DFT results

Within GGA-PBEsol, Bi₂VSbO₈ (I4̄) is found to have a formation energy from the elements of -1.66 eV atom⁻¹.
Within PET-OMat-S (machine-learned potential), CdZn₄Se₂Te₃ (R3m) is found to have a formation energy from the elements of -0.52 eV atom⁻¹.
Within rVV10, CePd2Al8 (C2/m) (remark: doubtful: it includes the strain energy of another functional's geometry) is found to have a formation energy from the elements of -0.50 eV atom⁻¹.
Sn4RuP4 (P1) was studied in GGA-PBEsol, where its formation energy from the elements equals -0.17 eV atom⁻¹.
Within HSE, Hf₄CN₃ (P4/mmm) (remark: doubtful: it includes the strain energy of another functional's geometry) is found to have a formation energy from the elements of -1.63 eV atom⁻¹.
TiNb₃CN₃ (R3m) was studied in GGA-PBEsol, where its formation energy from the elements equals -1.27 eV atom⁻¹.
GaBP2 (Cmmm) was studied in PET-MAD-S 1.6 (machine-learned potential), where its formation energy from the elements equals -0.24 eV atom⁻¹.
Within HSE, Ni₂Sn₃ (P6₃/mmc) (remark: doubtful: it includes the strain energy of another functional's geometry) is found to have a formation energy from the elements of -0.23 eV atom⁻¹.
Mg₃CdIr₄Rh₄Al₄ (P4̄3m) was studied in GGA-PBEsol, where its formation energy from the elements equals -0.64 eV atom⁻¹.
Mg₄W₃TeO₁₆ (C2) was studied in BEEF-vdW (remark: doubtful: it includes the strain energy of another functional's geometry), where its formation energy from the elements equals -2.28 eV atom⁻¹.
CrMnFeNi₅ (Immm) was studied in TM (remark: doubtful: it includes the strain energy of another functional's geometry), where its formation energy from the elements equals -0.06 eV atom⁻¹.
Within vdW-DF-cx, CaMg₄Au₂ (P4₂/mnm) (remark: doubtful: it includes the strain energy of another functional's geometry) is found to have a formation energy from the elements of -0.49 eV atom⁻¹.